Computed values

Compound	Space group	Theory	Remark	Result	measured
rhombohedral NaCa₃RuO₆(10-11) slab	R-3c	r²SCAN	may be polar	surface energy σ 1.27 J/m2	-
Be5Te3Se2	C2	r2SCAN, from the elastic constants	-	compressional wave speed in the polycrystal 5.21 km/s; transverse elastic wave velocity v_t of the polycrystalline material 3.15 km/s; θ_D from the elastic constants C_ij 378 K	-
scheelite calcium tungstate	-	r2SCAN+U	-	static dielectric constant 10.5	static permittivity 10 (ceramic, microwave frequency)
monoclinic BeGeAsP	Cc	at 0 K, r2SCAN+rVV10	-	largest clamped electro-optic coefficient 1.49 pm/V; maximum clamped electro-optic figure of merit n³r 50.8 pm/V; constant-strain n³r normalised by the permittivity along the field for the most favourable direction 4.41 pm/V	-
pyrochlore yttrium hafnate	Fd-3m	PBE0	-	cell volume per atom 13.0 A^3/atom	-
orthorhombic Sc₃Se	Cmcm	r²SCAN	the magnetic order is undecided	net magnetization 0.00 μB per atom	-
orthorhombic Sr₂La₂O₅	Cmce	r²SCAN	-	bulk modulus 109 GPa	-
rhombohedral Ti₃Co₄Zn(10-11) slab	R-3m	r²SCAN	-	surface energy σ 2.60 J/m2	-
orthorhombic CuGa₃P₂Se₂	Cmm2	HSE	-	cell volume per atom 21.2 A^3/atom	-
LiSnAs	P63mc	r2SCAN+rVV10	-	formation energy -0.31 eV per atom	-
trigonal InCrTeO₆	P-31c	r²SCAN	-	net magnetization 0.00 μB per atom	-
Ca3Ti2O7	Cmc21	r²SCAN	-	shear modulus G 79 GPa; Young's modulus of elasticity 202 GPa	-